compound; space group; system; functional; remark; result
amorphous SiO2 with an areal OH density of 4.1 groups/nm²; -; reaction O-H* + Si(nPr)(OMe)3 → O-Si(OMe)3* + C3H8 (first ligand exchange), lateral cell area of 1.45 nm²; RPBE//r²SCAN+rVV10; "not checked against measurements; one patch of a glass that a learned potential made"; "adsorption energy before reaction, E(adsorbed) − E(separated) 0.05 eV; reaction energy after desorption of the gaseous product, relative to the separated reactants -1.39 eV; reaction energy for the lowest-energy site found, between separated reactants and separated products -1.33 eV; energy of the adsorbed products relative to the separated reactants, before desorption -1.11 eV; desorption energy of the gaseous product -0.29 eV"
Cl⁻ formation from gaseous MgHCl by electron-induced ion-pair dissociation, leaving MgH⁺; -; -; ωB97M-V//ωB97X-D3(BJ); not checked against measurements; thermochemical threshold at 0 K 8.22 eV
reaction Ru(C6H6)(chd)* → Ru(cyclo[CCHCHCHCHCH])(chd)* + H* on Ru(0001) precovered with 3.8 CO per nm²; -; 1.59 nm² cell, chd: 1,3-cyclohexadiene; optB88-vdW//rev-vdW-DF2; "the same calculation in rev-vdW-DF2 missed its lab check on clean surfaces' barriers; any barrier to entering the layer is left out"; transition-state level on the energy profile, with the gas-phase reactant as zero -1.08 eV
reaction 3 AlH3(N(CH3)3)(g) + 1/2 [Cu(Me-amd)]2(g) → CuAl2(s) + AlH2(Me-amd)(g) + 3 N(CH3)3(g) + 7/2 H2(g); -; Me-amd: N,N'-dimethylacetamidinate; r²SCAN+rVV10//rev-vdW-DF2; this method missed its lab check, putting depositions too far uphill; "ZPE-uncorrected reaction energy (electronic energies only) -1.64 eV; reaction Gibbs energy at 200 °C with all gaseous species at partial pressures of 1 bar -4.32 eV; reaction Gibbs energy at 300 °C with all gaseous species at partial pressures of 1 bar -4.84 eV; reaction Gibbs energy at 400 °C with all gaseous species at partial pressures of 1 bar -5.36 eV"
clean Si(001)-2×1 with a single C atom at the nearest non-bonded equivalent surface site; -; reaction SiH4(g) → SiH3* + H* (dissociative adsorption) at the two atoms of one dimer (bare Si and bare Si), lateral cell area of 2.36 nm²; transition-state theory on rev-vdW-DF2//r²SCAN+rVV10; r2SCAN+rVV10 missed its lab check on barriers; "log10 of the number of barrier crossings per second per free site from the gas at 1 Torr, 400 °C 2.9; log10 of the number of barrier crossings per second per free site from the gas at 1 Torr, 600 °C 3.0; log10 of the number of barrier crossings per second per free site from the gas at 1 Torr, 800 °C 3.0; log10 of the number of barrier crossings per second per free site from the gas at 1 Torr, 1000 °C 3.1; log10[k(400 °C)/s⁻¹], starting from the adsorbed state 10.1; log10[k(600 °C)/s⁻¹], starting from the adsorbed state 10.5"
CH3CH(CH3)NC(CH3)N adsorbed on the Al/Co termination of CoAl(110); -; -; rev-vdW-DF2; this method missed its lab check; formation energy taking CH4(g), NH3(g) and H2(g) as reference states 3.15 eV
ZrSi2; Cmcm; 0.2 at% Si above stoichiometry; RPBE + transition-state theory with r²SCAN vibrations; "the same calculation in r2SCAN missed its lab check on diffusion in compounds; a lower path may exist"; "activation energy for net-transport (non-tracer) diffusion of whole formula units along the a axis at 300 °C 2.84 eV; log10[D_f.u. (cm² s⁻¹)] for net mass transport, not tracer diffusion, at 100 °C, ∥ a -44.2; log10[D_f.u. (cm² s⁻¹)] for net mass transport, not tracer diffusion, at 300 °C, ∥ a -30.7; log10[D_f.u. (cm² s⁻¹)] for net mass transport, not tracer diffusion, at 400 °C, ∥ a -27.0"
the aqueous cleavage of the Si-C bond of Si(CH2SiH3)2(OH)-CH2SiH3 (a cluster model of SiC or SiCO) by water; -; 3 further explicit waters, in pure water, an alternative to the lowest path found, dissociative path; ωB97M-V/SMD//B3LYP-D4; "this method missed its lab check; rough, as a constrained structure stands in for a saddle"; Gibbs energy of activation at 25 °C taken as the largest increase from the reactants or any preceding minimum 203.0 kJ/mol
reaction CN* → C* + N* on Si-terminated tetragonal WSi2(112); -; -; harmonic transition-state theory on RPBE//rev-vdW-DF2; "the surface itself rearranges; a much lower path may exist"; log10(k_rev/s⁻¹) at 300 °C, per site at unit coverages -7.6
gaseous MoH2Cl; -; name: chlorodihydridomolybdenum; binary-encounter-Bethe (BEB) theory on Hartree-Fock orbitals with an ωB97M-V threshold; "not checked against measurements; Hartree-Fock's electronic state may differ from DFT's"; "σ_max (total electron-impact ionization) 8.99 Å²; incident electron energy at maximum ionization cross section 69 eV"
bixbyite In2O3; Ia-3; O_i center, charge -1, spin 1/2, about C1 symmetry, nucleus: In with 7 O at 2.18 to 2.43 Å, 2.43 Å from the atom with the most spin; PBEsol on HSE06 geometries; "this charge is never the stable one; the isotropic part lacks core polarization"; "A_iso(¹¹⁵In) -42.2 MHz; anisotropic ¹¹⁵In hyperfine interaction constant b (A∥ = a + 2b) -0.80 MHz"
Sc in place of Hf at the 180° domain wall on (010) in polar orthorhombic (Pca21) Hf0.5Zr0.5O2; -; with the tetragonal pattern reversed and the polar layers in register, which is locally Pbca, cations ordered in planes that alternate along c, charge -1, defect at (0, 0, 0) of the non-polar parent's cell, one defect per 53 Å² of wall, wall moving with oxygen crossing the cation plane; r²SCAN on r²SCAN+rVV10 geometries; "not checked against measurements; uncorrected for its images' field, which can attract the wall"; "ΔE‡ of the domain-wall step through the defect, easier direction 0.845 eV; energy barrier for the domain wall to step through the defect in the harder direction 0.849 eV; overall barrier to wall passage through the defect, lower-barrier direction 0.845 eV; largest overall uphill energy for the domain wall to get past the defect, harder of the two directions 0.849 eV"